monoclinic In₂SSeTe in Cm, no. 8
functional: mTASK
electron effective mass: 0.26 m0

Na2MgSiTe4 in I-42m
functional: vdW-DF2
electron effective mass: 0.35 m0

rhombohedral Rb₃AuSeS in R3c, no. 161
functional: DFT-PBEsol
electron effective mass: 0.43 m0

monoclinic SrCaLi₂HfSe₅ in Cm, no. 8
functional: DFT-PBEsol
electron effective mass: 0.37 m0